Computed values

SiO2 (space group P3221), Pd migration by the interstitial mechanism, α-quartz, charge +1, unpaired electrons: 1 by r2SCAN -> migration barrier (along [0 0 1]) 0.40 eV, upper bound on the migration barrier (in all three dimensions) 1.19 eV
calcium ferrite-type Al2CaO4 (space group Pnma), O vacancy (V_O) diffusion, ion charge: -2, path: the easiest by HSE06 on a learned potential's paths -> migration barrier 0.88 eV
Si (space group Fd-3m), Cu migration by the interstitial mechanism, diamond-cubic, charge +1 by r2SCAN -> migration barrier (in all three dimensions) 0.07 eV
bixbyite O3Y2, interstitial Cl (Cl_i) diffusion, q=+1 by RPA+ on HSE06's orbitals (remark: this method missed its lab check) -> migration barrier (in all three dimensions) 1.74 eV
wurtzite OZn, interstitial Ta (Ta_i) diffusion, q=+5 by HSE06 (remark: In r2SCAN a form with the displaced host atom further from the guest, or the host further rearranged, lies up to 0.8 eV below the lowest compact form) -> migration barrier (within the (0 0 1) plane) 1.30 eV
La5CuBi3 (space group P63/mcm), La migration by the vacancy mechanism, path: the easiest by r2SCAN+rVV10 on a learned potential's paths -> migration barrier 0.85 eV
HfZrO4 (space group Pc), Li migration by the interstitial mechanism, ordered ferroelectric, charge +1 by r2SCAN -> migration barrier (along [1 0 0]) 1.18 eV, upper bound on the migration barrier (within the (0 1 0) plane) 1.74 eV, upper bound on the migration barrier (in all three dimensions) 2.99 eV
hexagonal La2O3, O-vacancy-assisted migration of O-site N, q=-1 by r2SCAN (remark: At the highest saddle the closed shell isn't the lowest electronic state) -> migration barrier (within the (0 0 1) plane) 1.85 eV, top of the highest hop in which the guest moves 1.85 eV, upper bound on the migration barrier (in all three dimensions) 2.02 eV